Calculated properties

monoclinic HfO2 (space group P2_1/c), (H_i–C_O) defect complex, charge 0, spin 1/2, on the O site with 3 Hf at a mean 2.08 Å, about C1 symmetry, nucleus: O with 3 Hf at 2.05 to 2.13 Å, 2.86 Å from the atom with the most spin by hybrid DFT (HSE06) (remark: this charge is never the stable one) → PAW-sphere p spin population of the atom 0.024 electrons
interstitial H in amorphous In-Ga-Zn oxide (In:Ga:Zn = 2:2:1), 168-atom sample no. 6 by HSE06 (relaxed in HSE06) + transition-state theory with r²SCAN prefactors (remark: a learned potential made the glass; the activation energy is too high, to judge by measurements; corrected for the glass's own relaxation) → Arrhenius Ea of defect diffusivity D, charge +1, 100–400 °C 1.27 eV, log10 of the diffusion pre-exponential factor D0 in cm²/s, charge state +1, 100 to 400 °C -1.4
the reaction ZnF2* → ZnF* + F* on Rh(111) by rev-vdW-DF2 (remark: this method puts whole depositions too far uphill) → ΔE of reaction with adsorbates at infinite separation -0.05 eV
amorphous Al2O3 with 7.2 OH per nm², reaction [C2H3O2]* + MoOCl4 → Cl* + [C2H3O2]MoOCl3* at a full inhibitor layer of acetic acid (bound by AcOH + OH* → C2H3O2* + H2O; 5.4 per nm²), 1.11 nm² cell by r²SCAN+rVV10 (remark: an unconfirmed saddle; one patch of a glass that a learned potential made; other bonds change too; the reference layer relaxed to a lower form; the slab has a lower form) → reacting Mo-O distance at the transition state 2.30 angstrom, reacting Cl-Al distance at the transition state 2.29 angstrom, reacting Mo-Cl distance at the transition state 3.60 angstrom, reacting O-Al distance at the transition state 2.54 angstrom